At the DFT (r2SCAN) level, an O atom (bonded to 4 Zn; 3.20 Å from the defect) at interstitial H (charge +1; as a hydroxyl; nearest metals Zn at 2.3 Å, In at 2.7 Å, Zn at 2.7 Å, Zn at 2.8 Å and In at 2.8 Å) in amorphous indium-zinc oxide (1:3 In:Zn) (remark: such values missed their lab check; a learned potential made the glass) shows a quadrupole coupling C_Q of ¹⁷O of 1.69 MHz and a field-gradient asymmetry η of 0.63. At the LAK on r2SCAN geometries level, an O atom (bonded to 2 In and 2 Zn at 1.97 to 2.23 Å) in amorphous indium-zinc oxide (1:1 In:Zn) (defect-free, quenched sample 4) (remark: such values missed their lab check; a learned potential made the glass) shows a quadrupole coupling C_Q of ¹⁷O of -1.97 MHz.